[DFT-r2SCAN] Cs₂Li₂Ge [P-3m1, no. 164]: net magnetization = 0.00 μB per atom
[DD-r2SCANH with spin-orbit coupling] LuAgTe₂ [P-3m1, no. 164]: computed bandgap energy = 1.03 eV
[DFT-r2SCAN] RbPd₃TlPb₄ [P6/mmm, no. 191]: formation energy = -0.24 eV atom⁻¹
[DFT-PBE] Gd6FeSb2 [P-62m]: max. atomic moment = 7.27 μB, saturation magnetisation μ_0M_s = 2.05 T, absolute value of the spin polarization at E_F = 4 %
[DFT-PBE] Li₁₁Si₂B₃ [Cmmm, no. 65]: net magnetization = 0.00 μB per atom
[r2SCAN+U] Rb₄Co₃O₈ [P-4, no. 81]: max. atomic moment = 2.87 μB, saturation magnetisation μ_0M_s = 0.00 T, energetic preference for ferromagnetism over the lowest-lying alternative ordering = -287 meV per magnetic atom
[DFT-PBEsol] LiCaC₂N [Cm, no. 8]: crystallographic density D_x = 2.31 g/cm^3
[DFT-HSE06] Rb₂Nb₃Tc₃Te₆ [Pm, no. 6]: computed direct gap E_g^dir = 0.59 eV
[r2SCAN+D4] Si₂H₅O(OH) [Cc, no. 9]: formation energy = -0.79 eV atom⁻¹
[r2SCAN+U+rVV10] FeWCl₆ [C2/c, no. 15]: volume per atom = 24.1 A^3/atom
[DFT-r2SCAN] Y₂CSe [R-3m, no. 166]: volume per atom = 20.2 A^3/atom
[DFT-r2SCAN] MnSb2O4 [P42/mbc]: volume per atom = 16.3 A^3/atom
[DFT-r2SCAN] LaCl3 [Pnma]: volume per atom = 26.1 A^3/atom
[r2SCAN+rVV10] Cs₂AuICl₆ [C2/m, no. 12]: incompressibility = 13 GPa
[DFT-r2SCAN] LaCo₅H₃ [Amm2, no. 38]: net magnetization = 0.91 μB per atom
[r2SCAN+rVV10] BaBiCuTe₃ [Cmcm, no. 63]: net magnetization = 0.00 μB per atom
[r2SCAN+U] CoFeF6 [P2/c]: max. atomic moment = 4.06 μB, saturation magnetisation μ_0M_s = 0.00 T, energetic preference for ferromagnetism over the lowest-lying alternative ordering = -137 meV per magnetic atom
[DFT-PBE] La₂NBr₃ [Ibam, no. 72]: formation energy = -1.93 eV atom⁻¹
[r2SCAN+rVV10] Ni2HfTe3 [P21/m]: formation energy = -0.55 eV atom⁻¹
[r2SCAN+rVV10] CsH [P6₃/mmc, no. 194]: crystallographic density D_x = 3.69 g/cm^3, E_coh = 1.85 eV atom⁻¹; vs expt.: CsH (Fm-3m): density 3.4 g/cm³ (298 K), cohesive energy 82 kcal/mol
[DFT-HSE06] K₂ZrF₆ [I4/mmm, no. 139]: formation energy = -3.52 eV atom⁻¹
[r2SCAN+rVV10] LiBaVO4 [I-4]: net magnetization = 0.00 μB per atom
[DFT-r2SCAN] CuMoO₄-III: max. atomic moment = 0.66 μB, saturation magnetisation μ_0M_s = 0.00 T, energetic preference for ferromagnetism over the lowest-lying alternative ordering = -18.8 meV per magnetic atom
[DFT-PBE] CaNd₂Te₄ [R-3m, no. 166]: crystallographic density D_x = 5.26 g/cm^3, decomposition energy ΔE_d (compound minus competing phases) = 60 meV atom⁻¹
[DFT-r2SCAN] MgCd₂Bi₂ [P-3m1, no. 164]: crystallographic density D_x = 7.75 g/cm^3, decomposition energy ΔE_d (compound minus competing phases) = 33 meV atom⁻¹, E_coh = 1.76 eV atom⁻¹, total density of states (TDOS) at E_F = 0.20 per eV per atom
[r2SCAN+rVV10] PbThF₆ [I4₁/a, no. 88]: crystallographic density D_x = 7.22 g/cm^3, decomposition energy ΔE_d (compound minus competing phases) = 166 meV atom⁻¹, E_coh = 5.44 eV atom⁻¹
[r2SCAN+U] Cs₃CoO₃(O₂) [C2/m, no. 12]: crystallographic density D_x = 4.38 g/cm^3
[r2SCAN+D4] NbTeBr₂Cl [P2/c, no. 13]: formation energy = -1.04 eV atom⁻¹
[r2SCAN+rVV10] ilmenite AgSbO₃ [R-3, no. 148]: crystallographic density D_x = 6.78 g/cm^3, decomposition energy ΔE_d (compound minus competing phases) = 21 meV atom⁻¹, E_coh = 4.08 eV atom⁻¹
[DFT-HSE06] KVSe₂ [R-3m, no. 166]: computed bandgap energy = 1.58 eV
[HSEsol] Be₂PdS₃ [P-4m2, no. 115]: net magnetization = 0.00 μB per atom
[r2SCAN+U] RbVCl₃ [P6₃/mmc, no. 194]: formation energy = -1.92 eV atom⁻¹